{"compound": "lutetium(III) telluride", "space_group": "C2/m", "method": "r2SCAN+D4", "shear modulus [GPa]": 17, "Young's modulus [GPa]": 42}
{"compound": "NaAc3CdO6", "space_group": "R3m", "method": "r²SCAN", "shear modulus [GPa]": 31, "Young's modulus [GPa]": 84}
{"compound": "CsAl3Ge3O11", "space_group": "P2_1", "method": "r²SCAN", "shear modulus [GPa]": 29, "Young's modulus [GPa]": 73}
{"compound": "NaPrTe2", "space_group": "I4_1/amd", "method": "r2SCAN+rVV10", "shear modulus [GPa]": 22, "Young's modulus [GPa]": 55}
{"compound": "ilmenite-type sodium niobate", "method": "GGA-PBEsol", "shear modulus [GPa]": 40, "Young's modulus [GPa]": 103}
{"compound": "CsRbMo3Tc3Sb3Se3", "space_group": "P2_1/m", "method": "r2SCAN+rVV10", "shear modulus [GPa]": 16, "Young's modulus [GPa]": 41}
{"compound": "Zr3TaC3Bi2", "space_group": "P3m1", "method": "r²SCAN", "shear modulus [GPa]": 32, "Young's modulus [GPa]": 82}
{"compound": "Sr3TaAs3O", "space_group": "Pnma", "method": "r2SCAN+rVV10", "shear modulus [GPa]": 24, "Young's modulus [GPa]": 61}
{"compound": "Ba2HfS4", "space_group": "I4/mmm", "method": "r2SCAN+rVV10", "shear modulus [GPa]": 34, "Young's modulus [GPa]": 86}
{"compound": "NiIr3Pt3Ag3", "space_group": "R-3m", "method": "r²SCAN", "shear modulus [GPa]": 79, "Young's modulus [GPa]": 210}
{"compound": "Rb2Zn6O7", "space_group": "Pnnm", "method": "r2SCAN+rVV10", "shear modulus [GPa]": 44, "Young's modulus [GPa]": 115}
{"compound": "LiCuO2", "space_group": "P2_1/c", "method": "r²SCAN", "shear modulus [GPa]": 61, "Young's modulus [GPa]": 149}
{"compound": "As2Te3", "space_group": "P-3c1", "method": "r2SCAN+rVV10", "shear modulus [GPa]": 12, "Young's modulus [GPa]": 31}
{"compound": "Al34(NH)4(NH2)N31", "space_group": "Cm", "method": "r²SCAN", "shear modulus [GPa]": 119, "Young's modulus [GPa]": 296}
{"compound": "Ti3NbTc4", "space_group": "I4/mmm", "method": "r²SCAN", "shear modulus [GPa]": 91, "Young's modulus [GPa]": 240}
{"compound": "Mn5OsN2", "space_group": "Cmmm", "method": "r²SCAN", "shear modulus [GPa]": 94, "Young's modulus [GPa]": 232}
{"compound": "W3Mo3Al2", "space_group": "R32", "method": "r²SCAN", "shear modulus [GPa]": 141, "Young's modulus [GPa]": 357}
{"compound": "Hg2In4Sn2SeS11", "space_group": "C2/m", "method": "r2SCAN+rVV10", "shear modulus [GPa]": 20, "Young's modulus [GPa]": 54}
{"compound": "Hf4NbC4N", "space_group": "C2/m", "method": "r²SCAN", "shear modulus [GPa]": 206, "Young's modulus [GPa]": 490}
{"compound": "Pr2IrAg", "space_group": "P21/m", "method": "r²SCAN", "shear modulus [GPa]": 21, "Young's modulus [GPa]": 57}
{"compound": "AuAl", "space_group": "Pnma", "method": "r²SCAN", "shear modulus [GPa]": 25, "Young's modulus [GPa]": 71}
{"compound": "Sc2Hf3C2N3", "space_group": "I4/mmm", "method": "r²SCAN", "shear modulus [GPa]": 191, "Young's modulus [GPa]": 452}
{"compound": "Cu5Ga5O10N2", "space_group": "P2/m", "method": "r2SCAN+U+rVV10", "shear modulus [GPa]": 21, "Young's modulus [GPa]": 56}
{"compound": "GdMg7Hg24PTe31", "space_group": "R3m", "method": "r2SCAN+rVV10", "shear modulus [GPa]": 12, "Young's modulus [GPa]": 33}
{"compound": "KYZnTe3", "space_group": "Cmcm", "method": "r2SCAN+rVV10", "shear modulus [GPa]": 11, "Young's modulus [GPa]": 28}
{"compound": "K3Ir6Ge5Si", "space_group": "Imm2", "method": "r²SCAN", "shear modulus [GPa]": 47, "Young's modulus [GPa]": 112}
{"compound": "Be2GaGe2N5", "space_group": "Cmc2_1", "method": "r²SCAN", "shear modulus [GPa]": 143, "Young's modulus [GPa]": 348}
{"compound": "NaLi2Co4Ga5", "space_group": "P4/nmm", "method": "r2SCAN+rVV10", "shear modulus [GPa]": 23, "Young's modulus [GPa]": 55}
{"compound": "Cu3Fe3Ga2Se8", "space_group": "P-4", "method": "r²SCAN", "shear modulus [GPa]": 23, "Young's modulus [GPa]": 62}
{"compound": "Re23OsAl24Si24", "space_group": "Amm2", "method": "r²SCAN", "shear modulus [GPa]": 175, "Young's modulus [GPa]": 416}
{"compound": "MgPdSi", "space_group": "Pnma", "method": "r²SCAN", "shear modulus [GPa]": 43, "Young's modulus [GPa]": 114}
{"compound": "tin niobate", "space_group": "C2/c", "method": "r2SCAN+rVV10", "shear modulus [GPa]": 61, "Young's modulus [GPa]": 156}